Computed values

4H-Ge [#194] ((10-10) biaxial strain, ε_∥ = +2.25%, ε_⊥ = 0) was studied in Tersoff (force field), where its frequency of the lowest Γ-point optical mode (negative values denote imaginary frequencies) equals 74.32 cm^-1.
Within PET-OMat-S (machine-learned potential), BaZrTe3 [#194] is found to have a frequency of the lowest Γ-point optical mode (negative values denote imaginary frequencies) of -52.69 cm^-1.
Al5InN4As2 [#8] was studied in PET-OMat-S (machine-learned potential), where its frequency of the lowest Γ-point optical mode (negative values denote imaginary frequencies) equals 51.44 cm^-1.
Within MACE-MPA-0 (machine-learned potential), RhCu [#65] is found to have a frequency of the lowest Γ-point optical mode (negative values denote imaginary frequencies) of -87.55 cm^-1.
Y2ScAlO6 [P-6m2] (+1% biaxial strain in the (0001) plane, other dimensions held) was studied in MACE-MPA-0 (machine-learned potential), where its frequency of the lowest Γ-point optical mode (negative values denote imaginary frequencies) equals 99.69 cm^-1.
Within PET-OMat-S (machine-learned potential), MgAl [#166] (under uniaxial strain of -1% in the [1-100] direction) is found to have a frequency of the lowest Γ-point optical mode (negative values denote imaginary frequencies) of 142.5 cm^-1.
CaZrNi6B [#99] was studied in PET-OMat-S (machine-learned potential), where its frequency of the lowest Γ-point optical mode (negative values denote imaginary frequencies) equals 106.0 cm^-1.
Within PET-MAD-S 1.6 (machine-learned potential), Ga5AlAs6 [#146] is found to have a frequency of the lowest Γ-point optical mode (negative values denote imaginary frequencies) of 65.33 cm^-1.
CdI2-type SnSe2 (external pressure of 2 GPa) was studied in PBE+D3(BJ), where its frequency of the lowest Γ-point optical mode (negative values denote imaginary frequencies) equals 135.1 cm^-1.
Within MACE-MPA-0 (machine-learned potential), ZrSnTe [P4/nmm] is found to have a frequency of the lowest Γ-point optical mode (negative values denote imaginary frequencies) of 78.08 cm^-1.
Ga4PAs2Sb [#38] was studied in SevenNet-l3i5+D3(BJ) (machine-learned potential), where its frequency of the lowest Γ-point optical mode (negative values denote imaginary frequencies) equals 55.68 cm^-1.
AgCuAl3 [P2/m] was studied in PET-OMat-S (machine-learned potential), where its frequency of the lowest Γ-point optical mode (negative values denote imaginary frequencies) equals 53.88 cm^-1.
NbZr5N6 [#12] was studied in PET-MAD-S 1.6 (machine-learned potential), where its frequency of the lowest Γ-point optical mode (negative values denote imaginary frequencies) equals 87.36 cm^-1.
Mg5ZnO6 [P2/m] (-3.6% uniaxial strain along [001], other dimensions held) was studied in PBE, where its frequency of the lowest Γ-point optical mode (negative values denote imaginary frequencies) equals 152.6 cm^-1, its one-third of the trace of the high-frequency dielectric tensor equals 3.401 and its directionally averaged long-wavelength refractive index equals 1.844.
GaAlNP [#156] (biaxially strained by -2% in the (0001) plane) was studied in LDA, where its frequency of the lowest Γ-point optical mode (negative values denote imaginary frequencies) equals 117.3 cm^-1.
Sc3BAlN5 [#8] was studied in PBEsol, where its frequency of the lowest Γ-point optical mode (negative values denote imaginary frequencies) equals 160.8 cm^-1.
spinel MgY2S4 was studied in PBEsol, where its frequency of the lowest Γ-point optical mode (negative values denote imaginary frequencies) equals 55.29 cm^-1, its one-third of the trace of the high-frequency dielectric tensor equals 5.606, its directionally averaged long-wavelength refractive index equals 2.368 and its signed birefringence (n_ε − n_ω) equals 0.000.
SnSiO4 [#4] was studied in MACE-MPA-0 (machine-learned potential), where its frequency of the lowest Γ-point optical mode (negative values denote imaginary frequencies) equals 41.94 cm^-1.
IrSb3 [#204] (uniaxial ε_[111] = -2.4%, ε_⊥ = 0) was studied in SevenNet-0 (machine-learned potential), where its frequency of the lowest Γ-point optical mode (negative values denote imaginary frequencies) equals 48.64 cm^-1.
Within Stillinger-Weber (force field), Zn4SSe2Te [#8] is found to have a frequency of the lowest Γ-point optical mode (negative values denote imaginary frequencies) of 78.77 cm^-1.
Within PET-OMat-S (machine-learned potential), BaMoS3 [#194] is found to have a frequency of the lowest Γ-point optical mode (negative values denote imaginary frequencies) of -57.33 cm^-1.
Within PBEsol, KLiTa2O6 [#146] is found to have a frequency of the lowest Γ-point optical mode (negative values denote imaginary frequencies) of 33.17 cm^-1, a one-third of the trace of the high-frequency dielectric tensor of 5.077, a directionally averaged long-wavelength refractive index of 2.253 and a signed birefringence (n_ε − n_ω) of -0.031.
Within GFN1-xTB (tight binding), WMoSe4 [#59] (under uniaxial strain of -4.5% in the [001] direction) is found to have a frequency of the lowest Γ-point optical mode (negative values denote imaginary frequencies) of 21.71 cm^-1.
Ba2LaAg3O6 [#123] was studied in SevenNet-l3i5 (machine-learned potential), where its frequency of the lowest Γ-point optical mode (negative values denote imaginary frequencies) equals -100.7 cm^-1.